| compound | space group | system | method | remark | result |
|---|---|---|---|---|---|
| molybdenum monophosphide (MoP) | P-6m2 | freestanding 0.84-nm-thick (10-10)-oriented thin film, 6 atomic layers, unlike faces with the top one P-terminated, with 9.7 Cl atoms/nm² adsorbed in an ordered layer on the top face | RPBE on rescaled r2SCAN geometries | this method missed its lab check on elements' work functions | work function (mean of the top and bottom faces) 4.42 eV |
| pseudomorphic Au on clean ZrN(100) | - | 3 monolayers | r2SCAN+rVV10 | - | work function 5.02 eV; shortest distance from the first layer to substrate N 2.34 Å; Bader charge per atom of the first layer -0.28 e; magnitude of the top layer's Hirshfeld spin moment per atom 0.00 μB; top layer's d-band centre relative to the Fermi level -3.35 eV |
| C2H5-covered Al/Ir-terminated IrAl(110) | - | 1.02 nm² cell | rev-vdW-DF2 | - | work function (6.8 per nm²) 4.20 eV; mean Bader charge per adsorbate (6.8 per nm²) -0.24 e; work function (7.8 per nm²) 4.36 eV; mean Bader charge per adsorbate (7.8 per nm²) -0.23 e; work function (8.8 per nm²) 4.10 eV; mean Bader charge per adsorbate (8.8 per nm²) -0.25 e |
| acac overlayer on the (10-11) face of ruthenium | - | 0.93 nm² cell, acac: acetylacetonate | rev-vdW-DF2 | - | work function (1.1 per nm²) 4.27 eV; mean Bader charge per adsorbate (1.1 per nm²) -1.07 e; work function (2.2 per nm²) 3.68 eV; mean Bader charge per adsorbate (2.2 per nm²) -1.04 e; work function (3.2 per nm²) 3.07 eV; mean Bader charge per adsorbate (3.2 per nm²) -0.90 e |
| an adlayer of cod on Pt(111) | - | 1.69 nm² cell, cod: 1,5-cyclooctadiene | rev-vdW-DF2 | at best metastable in rev-vdW-DF2; a forced packing, past saturation | work function (4.7 per nm²) 4.03 eV; mean Bader charge per adsorbate (4.7 per nm²) -0.03 e |
| Al(CH3) adlayer on the Co(0001) surface | - | 0.85 nm² cell | rev-vdW-DF2 | at best metastable in rev-vdW-DF2; a forced packing, past saturation | work function (11.8 per nm²) 4.13 eV; mean Bader charge per adsorbate (11.8 per nm²) 0.86 e |
| one Rh atom on free-standing graphene with a four-atom vacancy (one C plus its three nearest neighbours removed) whose 6 rim atoms each carry one H | - | where it lands, in a periodic sheet of 74 atoms | r2SCAN+rVV10 | - | work function (on the atom's side) 4.24 eV |
| iridium monosilicide (IrSi) | Pnma | freestanding 0.55-nm-thick (100)-oriented thin film, 6 atomic layers, both faces Si-terminated and cut 1.00 Å above the next Ir layer | RPBE on rescaled r2SCAN geometries | this method missed its lab check on elements' work functions | work function 5.00 eV |